First-principles data

GGA-PBEsol gives a neutral oxygen interstitial (O<sub>i</sub>) in ordered Mg<sub>0.5</sub>Zn<sub>0.5</sub>Ga<sub>2</sub>O<sub>4</sub> in R3m (supercell size: 28 atoms, reference: pure elements) a defect formation enthalpy ΔH<sub>f</sub> of 2.29 eV.